Calculated properties

1. Lu8Si4O19(O2) in P1, no. 1: DFT (r2SCAN) K0 108 GPa